optB88-vdW//rev-vdW-DF2 gives the reaction Mo((CH3)3CN)2(N(CH3)2)2* → Mo((CH3)3CN)(N(CH3)2)2* + (CH3)3CN* on Mo(111) (remark: this method puts whole depositions too far uphill) a reaction energy (each species adsorbed separately) of -1.74 eV. r2SCAN+rVV10 predicts that a B atom (in BCl2; bonded to 2 Cl, and to N of the surface) of the adsorbed product of the step N-H* + BCl3 → N-BCl2* + HCl on β-Si3N4(0001) surface with 6.0 NH2 and 6.0 NH groups per nm² (0.67 nm⁻² coverage) (remark: the product may have lower forms) has a bond length B-Cl of 1.78 Å, a bond length B-N (to the surface) of 1.38 Å and a height above the adsorbate-free surface's top heavy atom of 1.3 Å. ωB97M-V//ωB97X-D3(BJ) predicts that the gas-phase ion-pair formation e⁻ + Mo(iPrCp)2 → Mo(iPrCp)⁺ (rearranged) + iPrCp⁻ + e⁻ (remark: not checked against measurements) has a thermochemical threshold energy at 0 K of 9.31 eV. HSE06 on r2SCAN geometries gives an O atom (bonded to 2 In, 1 Ga and 1 Zn at 1.92 to 2.27 Å) in amorphous InGaZnO4 (cooled at 3 K/ps) (defect-free, quenched sample 8) (remark: such values missed their lab check; a learned potential made the glass) a quadrupole coupling C_Q of ¹⁷O of 1.56 MHz. ωB97X-D3(BJ) gives the reactant complex (RC) for the insertion reaction NbF5 + SiF2 → Nb(SiF3)F4 in the gas phase (total electron spin 0) a Nb-F distance (bond that the reaction breaks) of 2.09 Å, a Nb-F Mayer bond order (bond that the reaction breaks) of 0.38, a Nb-Si distance (bond that the reaction forms) of 3.17 Å, a Nb-Si Mayer bond order (bond that the reaction forms) of 0.06, a Si-F distance (bond that the reaction forms) of 1.87 Å and a Si-F Mayer bond order (bond that the reaction forms) of 0.54. DFT-PBEsol gives off-center substitutional O at the Rh site in Rh2Si (Pnma) (Rh 4c site with nearest-neighbor Si at 2.47 Å) (remark: not checked against measurements) a formation energy relative to that of O's most stable site (extreme Rh-rich limit, where a native defect costs no energy) of 1.00 eV, a formation energy relative to that of O's most stable site (extreme Si-rich limit, where a native defect costs no energy) of 0.05 eV and a formation energy relative to that of O's most stable site (chemical potentials midway between their two extremes) of 0.05 eV. r2SCAN+rVV10 with HSE06 band edges gives titanium at the indium position in zinc-blende InP (using elemental reference phases for the atomic chemical potentials) (remark: not checked against measurements) a formation energy with Fermi level in mid gap of -0.27 eV and a most stable charge with Fermi level in mid gap of 1 e. DD-PBE0 on HSE06 geometries gives arsenic at the nitrogen position in wurtzite AlN (charge +3, spin 1/2, about C1 symmetry, nucleus: As with 1 N at 1.97 Å and 4 Al at 2.28 to 2.53 Å, part of the defect and with the most spin) (remark: the isotropic part lacks core polarization) an isotropic ⁷⁵As hyperfine coupling a of -76.2 MHz and an axial ⁷⁵As hyperfine coupling b (A∥ = a + 2b) of 212 MHz. r2SCAN molecular dynamics predicts that the recoil ejection of SiF3 from the surface of clean Si(100)-p(2×2) buckled-dimer surface after addition of 13.5 F atoms per nm² (4.865 eV center-of-mass recoil of SiF3 along the outward normal, with its Si atom 1.24 Å below the highest atom and 1 Si-Si bond to the substrate, cell area 1.18 nm², T = 0 K, one trajectory) has a force pulling the SiF3 back (at 16.03 fs) of 2.19 eV/Å, a force pulling the SiF3 back (at 35.89 fs) of 2.27 eV/Å, a force pulling the SiF3 back (at 55.22 fs) of 2.11 eV/Å, a force pulling the SiF3 back (at 84.64 fs) of 1.72 eV/Å, a force pulling the SiF3 back (at 130.41 fs) of 0.52 eV/Å and a force pulling the SiF3 back (at 195.79 fs) of -0.02 eV/Å. r2SCAN on r2SCAN+rVV10 geometries gives Sc substituting for Al paired with O substituting for N at the 180° domain wall on (10-10) in wurtzite AlN (zigzag inversion domain boundary (IDB*), charge state q = +1, defect at fractional coordinates (0.333, 0.667, 0) and (0.333, 0.667, -0.5) of the non-polar parent cell, one defect per 93 Å² of wall, planar wall motion) (remark: not checked against measurements; uncorrected for its images' field, which can attract the wall) a barrier for the wall to step through the defect (easier direction) of 3.260 eV, a barrier for the wall to step through the defect (harder direction) of 3.448 eV, a highest overall climb for the wall to pass the defect (easier direction) of 3.448 eV and a highest overall climb for the wall to pass the defect (harder direction) of 3.453 eV. HSE06 on r2SCAN+rVV10 geometries predicts that an oxygen vacancy point defect sitting on the 180° wall between polar domains, wall plane (21-30), in ZnO with the wurtzite (B4) structure (IDB* inversion domain boundary, kinks every 2½ unit cells, wall step by motion of these kinks, defect charge +2, 1 defect per 89 Å² of wall) (remark: not checked against measurements; uncorrected for its images' field, which can attract the wall) has a barrier for the wall to step through the defect (easier direction) of 0.216 eV, a barrier for the wall to step through the defect (harder direction) of 0.218 eV, a highest overall climb for the wall to pass the defect (easier direction) of 0.720 eV and a highest overall climb for the wall to pass the defect (harder direction) of 0.808 eV. PBEsol + Boltzmann transport with a constant mean free path predicts that LaAl (Cmcm) (r²SCAN geometry, cell setting with c < b < a) (remark: the same calculation in r2SCAN missed its lab check; so anisotropic that a polycrystal's value can lie far from the mean) has an apparent carrier density from the size of the mean Hall coefficient at 295 K of 2.44 ×10²² cm⁻³ and a Hall mobility at 295 K per nm of mean free path of 0.771 cm²/(V s).